Calculated properties

r2SCAN+rVV10 predicts that a surface Ru atom (bonded to 9 Ru, and to Cl of the adsorbate; 1.2 Å below the adsorbate-free surface's top heavy atom; one of 3 alike) beside intact adsorbed TiCl4 on Ru(0001) with a quarter monolayer of atomic oxygen adsorbed at hcp hollows in a (2×2) arrangement (coverage 0.99 per nm²) (remark: partly dissociated, with a bond stretched by over 18%; at best metastable, as a reacted form is lower; a bond of the surface opens) has a Ru-Ru bond length (min) of 2.57 Å, a maximum Ru–Ru bond length of 2.74 Å and a ruthenium–chlorine bond distance to the adsorbate of 2.42 Å.